With RPBE//r2SCAN+rVV10, we obtain for MoF6 adsorbed on bare (0001) face of cobalt (cell footprint 0.84 nm²) (remark: not checked against measurements) a molecular adsorption energy (negative if bound) of -0.29 eV.
Calculations on an isolated neutral V–In atom pair (pair energy minus the sum of the isolated-atom energies, lowest state found) with scalar-relativistic ωB97M-V (remark: not checked against measurements) yield an interaction energy (2 Å apart) of 2.022 eV, an interaction energy (2.2 Å apart) of 0.241 eV and an interaction energy (2.4 Å apart) of -0.731 eV.
Calculations on a Ga atom (neighbours O at 1.85, 1.91 and 1.94 Å; H at 1.58 Å; nearest metal Ga at 2.69 Å; 1.58 Å from the defect) at interstitial H (charge -1; as H on metal; nearest metals Ga at 1.6 Å, Ga at 2.1 Å, Ga at 2.8 Å, Ga at 2.8 Å and Ga at 3.5 Å) in Ga$_2$O$_3$ in the amorphous state with r2SCAN ΔSCF (remark: not checked against measurements; a learned potential made the glass; usually not the lowest form at this charge; without the cell's charged background, about 0.2 eV higher per unit of positive charge) yield a core-level Ga 2p binding-energy shift (relative to its element's mean in the defect-free film) of -0.05 eV.
Calculations on Zn substituting for Sn (ZnSn) in rutile SnO$_2$ (P4$_2$/mnm) with DD-RSH-CAM yield an emission width at 300 K (electron capture at charge 0) of 0.71 eV.
Calculations on the reaction C6H15Si* + H2 → C6H16Si + H* at a full inhibitor layer of butyl(dimethylamino)dimethylsilane (bound by SiMe2(nBu)(NMe2) + H* → SiC6H15* + C2H7N; 0.7 per nm²) on methylated amorphous SiO$_2$ as a model for SiOCH, with 2.8 Si–CH$_3$ nm⁻² and 1.4 OH nm⁻² (A = 1.45 nm², P = 10 Pa) with transition-state theory on ωB97M-V//r2SCAN+rVV10 (remark: r2SCAN+rVV10 missed its lab check on layers' densities and losses; one patch of a glass that a learned potential made; the slab may have a lower form) yield a log10 of the net rate per site in s⁻¹, ignoring competing reactions (150 °C) of -29.9, a log10 of the net rate per site in s⁻¹, ignoring competing reactions (250 °C) of -23.7, a log10 of the net rate per site in s⁻¹, ignoring competing reactions (350 °C) of -19.5 and a log10 of the net rate per site in s⁻¹, ignoring competing reactions (450 °C) of -16.4.
Calculations on H_i near the a-Al$_2$O$_3$/a-InGa$_3$Zn$_2$O$_8$ interface (depth of 2.4 Å in amorphous Al$_2$O$_3$ from interface 2, 1 O neighbor(s) in charge state +1, 2 Al neighbor(s) in charge state -1, E$_F$ = E$_{VBM}$ of a-InGa$_3$Zn$_2$O$_8$, referenced to molecular H$_2$) with HISS (remark: one site in one model; not checked against measurements) yield a formation energy (charge +1) of -4.18 eV, a formation energy (charge 0) of 2.41 eV and a formation energy (charge -1) of 5.28 eV.
With harmonic transition-state theory on r2SCAN+rVV10//rev-vdW-DF2, we obtain for decomposition of adsorbed SiH$_3$SiHSiH$_3$ to adsorbed SiH$_3$SiH and adsorbed SiH$_3$ on Co/Si-terminated CoSi$_2$(110) (remark: the same calculation in rev-vdW-DF2 missed its lab check on barriers; the barrier may be far too high, as the path may not begin at the reactant's lowest pose; no saddle, as the path falls straight to the products) a log10 of the backward rate constant in s⁻¹ (300 °C, per site at unit coverages) of 2.1.
Calculations on Ga-doped wurtzite Al$_{0.75}$Sc$_{0.25}$N with Ga on 16.7% of cation sites ((0001) film biaxially strained by -2%, one Al$_{28}$Sc$_{12}$Ga$_8$N$_{48}$ SQS, P reversal in 48 f.u., lowest path found, path unconstrained) with r²SCAN (remark: not checked against measurements) yield a switching barrier of 85.3 meV per formula unit.
Calculations on a Ga atom (bonded to 4 O; 3.21 Å from the defect) at an O vacancy (charge 0; the missing O was bonded to 2 In and 1 Ga; nearest metals Ga at 1.7 Å, In at 2.0 Å, In at 2.5 Å, Zn at 2.9 Å and In at 3.0 Å) in a-InGaZnO$_4$ (cooling rate 270 K/ps) with r²SCAN (remark: such values missed their lab check; a learned potential made the glass) yield a quadrupole coupling C_Q of ⁷¹Ga of 18.2 MHz and a field-gradient asymmetry η of 0.48.
Calculations on the etch step (*Si)2(*SiH)SiH + H2O2(g) → (*Si)2SiH(OH) + *SiH(OH) (H2O2 breaking the Si-Si dimer bond) on Si(100)-(2×1):H with one H on each dimer atom (simulation cell with a 1.18 nm² cross-section parallel to the surface) with r2SCAN+rVV10 (remark: this method missed its lab check on barriers; a higher saddle may lie on the way; a lower path may exist; other bonds change too; the etchant has already bound at the start; the saddle may be that of another motion) yield an activation barrier (from an intermediate) of 1.95 eV and a transition-state energy (relative to the separated reactants) of 0.63 eV.
Calculations on the reaction O-[C3H9Si]* + Hf(NMe2)4 → O-Hf(NMe2)3* + [C3H9Si]NMe2 (Hf(NMe2)4 = tetrakis(dimethylamido)hafnium) at a full inhibitor layer of (diethylamino)trimethylsilane (bound by SiMe3(NEt2) + H* → SiC3H9* + C4H11N; 2.5 per nm²), less one molecule per cell, on amorphous HfO$_2$ film surface with an areal OH density of 6.7/nm² (cell footprint 1.19 nm²) with r2SCAN+rVV10 (remark: an unconfirmed saddle; one patch of a glass that a learned potential made; other bonds change too) yield a reacting Si-N distance at the transition state of 2.36 Å, a reacting Hf-O distance at the transition state of 2.22 Å, a reacting Si-O distance at the transition state of 1.81 Å and a reacting Hf-N distance at the transition state of 2.11 Å.
With PBEsol, we obtain for the band of the antisymmetric deformation of CH3 bonded to Si (4 modes per cell) at the reacting site after the step N-H* + SiMe3(NMe2) → N-SiMe2(NMe2)* + CH4 on β-Si$_3$N$_4$(0001) with NH$_2$ and NH coverages of 6.0 and 6.0 nm⁻² (cell covering 1.5 square nanometres) (remark: not checked against measurements; the product may have lower forms; rough, from few k-points) an infrared intensity (per cell, summed over both in-plane directions) of 12 km/mol.
Calculations on the reaction Mo(NtBu)2(NMe2)2 → Mo(NtBu)2(NMe2)* + NMe2* (Mo(NtBu)2(NMe2)2 = bis(tert-butylimido)bis(dimethylamido)molybdenum) at a full inhibitor layer of pyridine (bound by pyridine → C5H4N* + ½ H2; 4.7 per nm²) on bare (110) face of tungsten (A = 1.48 nm², P = 10 Pa) with transition-state theory on r2SCAN+rVV10 (remark: not checked against measurements; a structure isn't fully relaxed; from a constrained structure, not a true saddle; the final products' energy is unknown; with estimated vibrations) yield a log10 of the net rate per site in s⁻¹, ignoring competing reactions (150 °C) of -83.8, a log10 of the net rate per site in s⁻¹, ignoring competing reactions (250 °C) of -69.0 and a log10 of the net rate per site in s⁻¹, ignoring competing reactions (350 °C) of -59.0.
Calculations on dicarbonyl(methylcyclopentadienyl)(nitrosyl)molybdenum adsorbed on a full inhibitor layer of acetic acid (bound by AcOH + OH* → C2H3O2* + H2O; 5.4 per nm²) on amorphous Al$_2$O$_3$ film surface with an areal OH density of 7.2/nm² (A = 1.11 nm², P = 10 Pa) with transition-state theory on HSE06-D3(BJ)//r2SCAN+rVV10 (remark: not checked against measurements; one patch of a glass that a learned potential made; the reference layer relaxed to a lower form; the slab has a lower form; with estimated vibrations) yield a log10 of the equilibrium fractional coverage by the intact molecule, ignoring reactions (250 °C) of -8.6.
Calculations on P at an interstitial site (P$_{i}$) in hexagonal tantalum silicide (TaSi$_2$) (P6$_2$22) with RPBE + defect scattering theory (remark: not checked against measurements) yield a residual resistivity in the dilute limit (averaged over directions) of 60.0 μΩ cm per at.%.
With r²SCAN, we obtain for cadmium telluride (CdTe) an on-site force constant of Cd (in any direction) of 4.5 eV/Å².